Within r2SCAN+rVV10, the (010) face of discandium trisulfide in #70 (film thickness 5.1 Å) is found to have a surface energy σ of 0.67 J/m^2.
Within DFT (PBEsol), the (100) face of Cd2ZnSeTe2 in #36 (film thickness 19.8 Å) is found to have a surface energy σ of 0.27 J/m^2.
Within DFT-LDA, the (11-20) face of PbVAsO6 in #149 (film thickness 5.0 Å) (remark: doubtful: it includes the strain energy of another functional's geometry) is found to have a surface energy σ of 0.58 J/m^2.
The (11-20) face of TiNb3C2P2 in #156 (film thickness 4.9 Å) was studied in DFT (PBEsol), where its surface energy σ equals 2.72 J/m^2.
Within r2SCAN meta-GGA, the (010) face of BeHg4Te5 in #8 (film thickness 6.7 Å) is found to have a surface energy σ of 0.18 J/m^2.
The (100) face of SrScAs in #139 (film thickness 6.6 Å) was studied in DFT (PBEsol), where its surface energy σ equals 0.89 J/m^2.
The (110) face of Zr4ZnIn in #12 (film thickness 14.5 Å) was studied in HSE06 hybrid DFT (remark: doubtful: it includes the strain energy of another functional's geometry), where its surface energy σ equals 1.57 J/m^2.
The (110) face of MoPt2Si2Ge in #26 (film thickness 9.8 Å) was studied in HSE06 hybrid DFT (remark: doubtful: it includes the strain energy of another functional's geometry), where its surface energy σ equals 2.00 J/m^2.